First-principles data

When substitutional nickel (Ni(Hf)) in Hf (P6_3/mmc, #194) is calculated with DFT (r2SCAN), the local magnetic moment on Ni is 0 Bohr magnetons, the defect relaxation volume is -10.4 Å3 and the shortest Ni-Hf interatomic distance is 2.67 Å.

When a pair of substitutional nickel (replacing copper) and interstitial boron atoms in Cu (Fm-3m, #225) (108-site cell, d_pair = 3.13 Å, 3 host neighbors in common, CN(B–Cu) = 6) is calculated with DFT (r2SCAN), the local magnetic moment on Ni is 0.00 Bohr magnetons and the local magnetic moment on B is 0.00 Bohr magnetons.